First-principles data

We ran r2SCAN+rVV10 on Al₂O₅C in Pca2₁, no. 29 and found that its density is 2.96 g/cm^3, its decomposition energy (negative if stable) is -1 meV atom⁻¹ and its energy of cohesion is 6.31 eV per atom.
When FeLiGe in F4̄3m, no. 216 is calculated with r²SCAN, the formation energy from the elements is 0.10 eV per atom.
We ran r2SCAN+rVV10 on Zr₂CrAsSe₄ in C2/m, no. 12 (remark: the magnetic order is undecided) and found that its net spin moment is 0.00 μB per atom.
We ran r²SCAN on AlPdLa₃S₇ in P6₃, no. 173 and found that its mean atomic volume is 22.7 A^3/atom.